Simulation summary

Ga<sub>7</sub>AlAs<sub>4</sub>Sb<sub>4</sub> [P3m1] by PET-MAD-S 1.6 (machine-learned potential) => volume 25.9 A^3/atom
PtNi [P-6m2] by MACE-MPA-0 (machine-learned potential) => volume 13.6 A^3/atom
Ge<sub>5</sub>SiN<sub>8</sub> [R-3m] by SevenNet-l3i5 (machine-learned potential) => volume 10.0 A^3/atom
CaAsTe3 [R-3] by MACE-MPA-0+D3(BJ) (machine-learned potential) => volume 31.1 A^3/atom